Calculated properties

the learned potential PET-OMATPES, at its own relaxed structure and not DFT's gives Cr11Si8 (Pnma) a mean atomic volume of the MLFF-optimized structure of 12.09 Å3/atom, a MLFF-predicted E_form after MLFF relaxation of -0.326 eV atom⁻¹ and a machine-learned force field energy above the hull of competing phases at MLFF-optimised geometries of 10 meV per atom.
r²SCAN+rVV10 predicts that Zr2OSe3 (R-3m) has a crystallographic density Dx of 5.55 g cm⁻³, a ΔE vs. competing phases of 34 meV per atom and a cohesive energy of 5.91 eV atom⁻¹.
r²SCAN gives AlWNi2 (P-1) an E_f of -0.31 eV atom⁻¹.
GGA-PBEsol predicts that Li2NiSi2 (P-3m1) has a magnetization M of 0.00 Bohr magnetons per atom.
GGA-PBEsol predicts that W19MoSi4 (P4/mmm) has a magnetization M of 0.00 Bohr magnetons per atom.
r²SCAN+U predicts that CrZnF4 (P2_1/c) has a crystallographic density Dx of 4.37 g cm⁻³ and a ΔE vs. competing phases of 38 meV per atom.
r²SCAN+U gives BaTi2O4 (Pmmn) a site magnetic moment (max.) of 0.66 μ_B, a μ_0M_s of 0.00 T and an energy of the lowest non-ferromagnetic order relative to the ferromagnetic state of -18 meV per magnetic atom.
HSE predicts that Bi4MnFe3O12 (Cc) has a mean altermagnetic spin-splitting energy calculated with the HSE06 hybrid functional of 0.024 eV.
derived from DFT (r²SCAN) predicts that CsBaSi2NH6F22 (P1) has an energy gap Eg of the r²SCAN calculation used as input to G₀W₀ of 4.59 eV.
r²SCAN gives Ga2Hf2N (P-3m1) a calculated bandgap of 0.00 eV.
r²SCAN+rVV10 predicts that Al4NbC4 (P-3m1) (no spin) has a crystallographic density Dx of 4.07 g cm⁻³, a cohesive energy of 6.09 eV atom⁻¹ and a density of states at the Fermi energy of 0.194 per eV per atom.
r²SCAN+U gives FeVO4H2 (P2_1/m) a site magnetic moment (max.) of 3.92 μ_B, a μ_0M_s of 0.00 T and an energy of the lowest non-ferromagnetic order relative to the ferromagnetic state of -110 meV per magnetic atom.
r²SCAN gives a (001) slab of FeMn (P4/nmm) a WF of 3.58 eV.
r²SCAN predicts that MgY2O4 (Fd-3m) has a magnetization M of 0.00 Bohr magnetons per atom.
r²SCAN+rVV10 predicts that NiSO4·H2O (C2/c) (remark: the magnetic order is undecided) has a magnetization M of 0.22 Bohr magnetons per atom.
r²SCAN+U gives Cr2MnMgGd4O12 (P-1) a rigidity modulus of 100 GPa and a Young's modulus of 254 GPa.
the learned potential PET-OMATPES, at its own relaxed structure and not DFT's predicts that Ni6Ge17 (P-1) has a mean atomic volume of the MLFF-optimized structure of 17.87 Å3/atom, a MLFF-predicted E_form after MLFF relaxation of -0.022 eV atom⁻¹ and a machine-learned force field energy above the hull of competing phases at MLFF-optimised geometries of 111 meV per atom.
r²SCAN gives InHg6AgSi4O4F24 (P1) a volume of 12.2 Å3/atom.
r²SCAN predicts that BeFe3Si2 (P-3m1) has a site magnetic moment (max.) of 0.56 μ_B, a μ_0M_s of 0.19 T, a magnitude of the spin polarization at the Fermi level of 64 % and an energy of the lowest non-ferromagnetic order relative to the ferromagnetic state of 14 meV per magnetic atom.
r²SCAN+rVV10 predicts that Bi4O5S (C2/c) has an E_f of -1.18 eV atom⁻¹.
r²SCAN gives marcasite-type RuN2 an E_f of 0.27 eV atom⁻¹.
r²SCAN predicts that a (110) slab of AgCs2Sb (Cmcm) has a surface energy per unit area of 0.26 J m⁻².
r²SCAN predicts that Ni3EuSm4C (Cmcm) has a density of states at the Fermi energy of 0.58 per eV per atom.
r²SCAN predicts that InTiC (P2_1/m) has an E_f of -0.63 eV atom⁻¹.